- NbPt<sub>3</sub>S<sub>8</sub> (space group P-3m1), +2.4% biaxial strain in the (0001) plane: HSE06+D3(BJ) electronic DOS in a window of about ±0.4 eV centered on the Fermi energy 0.147 states/eV per atom
- Ti2Ni4ZnAl (space group P-3m1): HSE06 calculated bandgap energy 0.00 eV
- GePtS2Te2 (space group P-3m1), on the lattice of GeSnS2Te2: rev-vdW-DF2 electronic DOS in a window of about ±0.2 eV centered on the Fermi energy 0.389 states/eV per atom
- ZrCo<sub>6</sub>Ge<sub>4</sub>Si<sub>2</sub> (space group P-6m2): PET-OMat-S (machine-learned potential) cell volume per atom 12.8 Å³/atom